Calculated properties

| Compound | Space group | Case | Method | Fluorine adsorption energy calculated with the r²SCAN functional [eV] |
|---|---|---|---|---|
| (001)-oriented tetragonal Al2Pt2Ir surface | No. 139 | slab: large | DFT (r2SCAN) | 0.27 |
| (001)-oriented orthorhombic TiFeN2 surface | No. 51 | - | DFT (r2SCAN) | -1.07 |